Computed values

r²SCAN gives PdSrGe3 [#107] an avg. imaginary dielectric constant from band-to-band transitions (800–2500 nm) of 29.9, a ⟨σ_abs⟩/V over the 700–1350 nm band for a small sphere in H₂O of 6.0 μm² per μm³ and a ⟨σ_abs⟩/V over the 400–700 nm band for a small sphere in H₂O of 14.4 μm² per μm³.
r²SCAN predicts that Ru2CsSb2 [#139] has an avg. imaginary dielectric constant from band-to-band transitions (800–2500 nm) of 10.0, a ⟨σ_abs⟩/V over the 700–1350 nm band for a small sphere in H₂O of 6.0 μm² per μm³ and a ⟨σ_abs⟩/V over the 400–700 nm band for a small sphere in H₂O of 17.2 μm² per μm³.
r²SCAN gives AlPd2Ge [#225] an avg. imaginary dielectric constant from band-to-band transitions (800–2500 nm) of 27.8, a ⟨σ_abs⟩/V over the 700–1350 nm band for a small sphere in H₂O of 4.8 μm² per μm³ and a ⟨σ_abs⟩/V over the 400–700 nm band for a small sphere in H₂O of 20.5 μm² per μm³.
r²SCAN gives AlPtMg [#216] an avg. imaginary dielectric constant from band-to-band transitions (800–2500 nm) of 25.0, a ⟨σ_abs⟩/V over the 700–1350 nm band for a small sphere in H₂O of 2.9 μm² per μm³ and a ⟨σ_abs⟩/V over the 400–700 nm band for a small sphere in H₂O of 26.2 μm² per μm³.